{"compound": "Ba8La4Cu12O27", "space_group": "C2/m", "method": "r²SCAN", "energy of formation [eV per atom]": -2.04}
{"compound": "Fe3 Ir1", "space_group": "P4/mmm", "method": "r²SCAN", "energy of formation [eV per atom]": -0.16}
{"compound": "Ba3 In2 Np1 O9", "space_group": "P-3m1", "method": "r²SCAN", "energy of formation [eV per atom]": -2.78}
{"compound": "C30H25BBr3N6Tl", "space_group": "R3", "method": "r2SCAN+rVV10", "energy of formation [eV per atom]": -0.01}
{"compound": "Ba2Ag3Ga4Sn", "space_group": "P-4m2", "method": "r²SCAN", "energy of formation [eV per atom]": -0.36}
{"compound": "Li1 Mg2 Pt5", "space_group": "I4/mmm", "method": "r²SCAN", "energy of formation [eV per atom]": -0.71}
{"compound": "BaSiF6", "space_group": "R-3m", "experiment": "formation enthalpy -705.6 kcal/mol (298 K)", "method": "r²SCAN", "energy of formation [eV per atom]": -3.80}
{"compound": "Ca1 O9 P3 Rb1", "space_group": "P-6c2", "method": "r²SCAN", "energy of formation [eV per atom]": -2.63}
{"compound": "RbMnHfF7", "space_group": "Cmcm", "method": "r2SCAN+U", "energy of formation [eV per atom]": -3.61}
{"compound": "Ac2 Na3 Se6 U1", "space_group": "C2/m", "method": "r2SCAN+rVV10", "energy of formation [eV per atom]": -1.84}
{"compound": "Al5 Fe2 Hf1", "space_group": "I4/mmm", "method": "r²SCAN", "energy of formation [eV per atom]": -0.31}
{"compound": "Pa2SbN2", "space_group": "I4/mmm", "method": "r²SCAN", "energy of formation [eV per atom]": -1.72}
{"compound": "Bi1 N1 Sb1 Sr4", "space_group": "Cmcm", "method": "r2SCAN+rVV10", "energy of formation [eV per atom]": -1.08}
{"compound": "Cu1 Na1 S3 U1", "space_group": "Cmcm", "method": "r²SCAN", "energy of formation [eV per atom]": -1.42}
{"compound": "Ru2 Si1", "space_group": "I4/mmm", "method": "r²SCAN", "energy of formation [eV per atom]": -0.37}
{"compound": "Cs1 I6 Li1 Sr2", "space_group": "R3", "method": "r2SCAN+rVV10", "energy of formation [eV per atom]": -1.74}